WO(C2H5)Cl3 adsorbate on W(110) by rev-vdW-DF2 (remark: some starts fell apart, so it may be short-lived) → shortest bond from adsorbate W to surface W 2.57 Å, smallest bond length between C of the adsorbate and W of the surface 2.54 Å, smallest bond length between H of the adsorbate and W of the surface 1.96 Å, smallest bond length between Cl of the adsorbate and W of the surface 2.55 Å, smallest bond length between O of the adsorbate and W of the surface 2.09 Å, W-C bond length of the adsorbed species 2.14 Å